S on O's site in monoclinic HfO2 (P21/c) (on the O site with 3 Hf neighbours at a mean 2.08 Å, net spin 0 μB at charge +2 and 1 μB at charge +1) was studied in HISS + one-dimensional multiphonon theory with HSE06 coupling (remark: it has rearranged away from the named sites; a lower electronic state was found; one charge is never the lowest (negative U); the carrier changes its orbital on the way; the host also self-traps holes; such values missed their lab check badly, and real capture can be far faster), where its hole-capture cross section of the +1 charge state at 300 K, direct multiphonon process equals 5.2e-18 cm².